Computed values

formula, space group, case, method, calculated band gap [eV], experimental value
Ca2OS, Pmmn, -, r²SCAN+D4, 2.9, -
YSeF, #194, "(10-10) face, 3.5 Å thin film", HISS+SOC, 3.4, -
SrAgBi, #166, "(11-20) face, 10.0 Å thin film", BLYP, 0.0, -
Pd2Si, #225, -, vdW-DF3-opt2, 0.0, "Pd2Si (P-62m): band gap = 0 eV (a metal, no gap)"